K2BaAu4 (space group Immm)
functional: r2SCAN
crystal density: 7.77 g/cc
formation energy with respect to competing phases: 29 meV/atom

InAl2BO6 (space group Pnma)
functional: HSE06
calculated smallest direct band-gap energy Eg,dir: 5.47 eV

(001)-oriented NbNi2Pd surface (space group P21/m), slab: large
functional: the study of adsorption in BEEF-vdW (on RPBE's structures)
Bayesian error estimate σ for the adsorption energy of carbon (BEEF-vdW): 0.27 eV
Bayesian error estimate σ for the adsorption energy of oxygen (BEEF-vdW): 0.17 eV
Bayesian error estimate (BEEF-vdW) for the difference in carbon and oxygen adsorption energies: 0.37 eV

ZrPdSb (space group Pnma)
functional: r2SCAN
shear modulus μ: 35 GPa
modulus of elasticity in tension: 97 GPa

CsCl-type tin monotelluride
functional: r2SCAN+rVV10
calculated band gap: 0.00 eV
expt.: SnTe (rock-salt, Fm-3m): band gap = 0.3 eV (0 K, direct)

normal spinel magnesium orthotitanate, neutral oxygen vacancy, O-rich
functional: r2SCAN
formation energy: 6.92 eV

Hf3AlC2 MAX phase
functional: r2SCAN
bulk modulus B0: 165 GPa

Nb2SiP3 (space group P-4m2), (001) surface, slab: large
functional: BEEF-vdW, on RPBE's structures
BEEF-vdW hydrogen adsorption energy E_ads: -0.23 eV